Simulation summary

BAl4NAs4 (space group Imm2) / mBEEF (remark: doubtful: it includes the strain energy of another functional's geometry) / formation enthalpy -0.3 eV atom⁻¹
PbSnZn2Se4 (space group R3m) / SevenNet-l3i5 (machine-learned potential) (remark: doubtful: this method may have relaxed the cell to another structure than the given one) / formation enthalpy -0.5 eV atom⁻¹
Co3BSn (space group Pm-3m), sheared by +1.5% between the [001] and [110] axes / r²SCAN / ⟨d_NN⟩ 2.071 angstrom / shortest B nearest-neighbour distance 1.915 angstrom / largest B–ligand distance in the first coordination shell 1.915 angstrom
RuVMo2N2 (ruthenium vanadium molybdenum nitride) (space group Amm2) / SCAN+rVV10 / theoretical band gap E_g 0.0 eV
MgCdHg4S6 (magnesium cadmium mercury sulfide) (space group Cm), +1.6% strain along [100], no Poisson relaxation / GGA-PBEsol / hole conductivity effective mass (directional harmonic mean) 0.159 m0 / strain energy per atom 1.481 meV/atom / σ (uniaxial, tension positive) 1.299 GPa
CO2 (carbon dioxide) (space group P42/mnm), at 8 gigapascals / rev-vdW-DF2 / median of the energy distribution of optical transitions 9.122 eV
TaNO (space group C2/m), -0.8% equibiaxial strain in (100) / r²SCAN (remark: doubtful) / hole conductivity effective mass (directional harmonic mean) 1.117 m0
Nb3Co2RuSi3 (niobium cobalt ruthenium silicide) (space group P3m1) / GGA-PBEsol / volume 15 Å3/atom
AuCuIn2Se2Te2 (space group C2) / r²SCAN / volume 29 Å3/atom
Ba2CdPBi (space group Cmc21) / AM05 (remark: doubtful: it includes the strain energy of another functional's geometry) / formation enthalpy -0.8 eV atom⁻¹
YGaO3 (space group R3c) / r²SCAN / formation enthalpy -3.0 eV atom⁻¹
In4P (space group P-3m1) / PET-MAD-S 1.6 (machine-learned potential) (remark: without LO-TO splitting) / highest Γ-point phonon frequency 190 cm-1